DFT results

Co substituting for Ru at the Σ5 (210)[001] symmetric tilt grain boundary in CsCl-type RuAl (0.84 solute atoms per nm²) was studied in PBEsol, where its Co dopant magnetic moment equals 1.32 μB.

Within PBEsol, Co at the Σ3 (111)[1-10] symmetric tilt grain boundary (coherent twin) in fcc Ir (substituting for Ir, 5.21 solute atoms per nm²) is found to have a Co dopant magnetic moment of 1.28 μB.